A (10-10)-oriented surface of hexagonal ZrNiGe (No. 186) (3.5 Å thick film) was studied in DFT-HSE06, where its density of states within about 0.2 eV of the Fermi level equals 0.808 states/eV per atom.

A (10-10)-oriented surface of hexagonal AgF (argentous fluoride) (No. 194) (10.6 Å thick film) was studied in r2SCAN+SOC, where its surface energy equals 0.5 J/m2.